DFT results

With HSE06-D3(BJ)//r2SCAN+rVV10 with a ωB97M-V cluster correction, we obtain for the reaction N-H* + SiH2(NMe2)2 → N-SiH2(NMe2)* + HNMe2 (first ligand exchange) on (0001) surface of β-Si3N4 covered with NH2 (6.0 nm⁻²) and NH (6.0 nm⁻²) (1.50 nm² cell) (remark: not checked against measurements) an adsorption energy before reaction (negative if bound) of -0.59 eV, a reaction energy (from the separated reactants to the separated products) of -0.45 eV, a reaction energy (from the separated reactants to the adsorbed products, before desorption) of -0.71 eV and a desorption energy of the gaseous product of 0.25 eV.
With RPBE//r2SCAN+rVV10, we obtain for the etch step (*O)3Si(OH) + H2O(g) → (*O)2Si(OH)2 + *OH (H2O breaking the Si-O back bond) on α-cristobalite SiO2(101) with 4.9 NH2 per nm² (1.63 nm² cell) (remark: not checked against measurements; the surface is metastable, as it has a lower form) an adsorption energy before reaction (negative if bound) of -0.25 eV and a reaction energy (from the separated reactants to the product) of 0.41 eV.
Calculations on the ligand transfer F* + BBr3 → Br* + BFBr2, which hands Br to a top Hf atom (originally bonded to 5 F and 1 O) on amorphous HfO2 with 6.7 F per nm² (1.19 nm² cell) with ωB97M-V//r2SCAN+rVV10 (remark: not checked against measurements; one patch of a glass that a learned potential made; the surface is metastable, as it has a lower form) yield an adsorption energy before reaction (negative if bound) of -1.47 eV, a reaction energy (from the separated reactants to the separated products) of -0.48 eV, a reaction energy (from the separated reactants to the adsorbed products, before desorption) of -0.71 eV and a desorption energy of the gaseous product of 0.22 eV.
With RPBE//r2SCAN+rVV10, we obtain for the reaction O-H* + SiMeCl3 → O-SiMeCl2* + HCl (first ligand exchange) on hydroxylated α-Al2O3(0001), with 15.3 bridging OH per nm² (1.37 nm² cell) (remark: not checked against measurements) an adsorption energy before reaction (negative if bound) of 0.18 eV, a reaction energy (from the separated reactants to the separated products) of 0.61 eV and a reaction energy (from the separated reactants to the separated products, at the best site found) of 0.56 eV.
With HSE06-D3(BJ)//r2SCAN+rVV10, we obtain for the etch step (*Si)SiI3 + I(g) → *Si• + SiI4(g) (I• breaking the last Si-Si back bond; once the site has reacted with 2 HI) on H-terminated Si(111) with one H per top-layer Si atom (1.15 nm² cell) (remark: not checked against measurements; without the halogen atom's spin-orbit coupling) an adsorption energy before reaction (negative if bound) of -0.68 eV.
With rev-vdW-DF2//r2SCAN+rVV10, we obtain for the etch step (*Ge)(*GeF)GeF2 + H2O(g) → (*Ge)GeF2(OH) + *GeHF (H2O breaking the Ge-Ge chain bond; once the site has reacted with 1 F2) on Ge(110) surface with each topmost Ge atom bonded to one F atom (1.36 nm² cell) (remark: not checked against measurements) an adsorption energy before reaction (negative if bound) of -0.68 eV and a reaction energy (from the separated reactants to the product) of -0.31 eV.
Calculations on the etch step (*Ge)2(*SiH)Ge• + XeF2(g) → (*Ge)2(*SiH)GeF + XeF(g) (the dangling bond taking F from XeF2) on Si0.5Ge0.5(100)-(2×1), with one H on each dimer atom (1.22 nm² cell) with rev-vdW-DF2//r2SCAN+rVV10 (remark: not checked against measurements; one random arrangement of the alloy) yield an adsorption energy before reaction (negative if bound) of -0.22 eV.
Calculations on the etch step XeF2(g) → F (on 1 C) + XeF (on 1 C) (XeF2 breaking its Xe-F bond) on bare diamond(100), with symmetric dimers (2×1) (1.01 nm² cell) with r2SCAN+rVV10 (remark: not checked against measurements; r2SCAN+rVV10's magnetism here may be an artefact) yield an adsorption energy before reaction (negative if bound) of -0.38 eV and a reaction energy (from the separated reactants to the product) of -2.84 eV.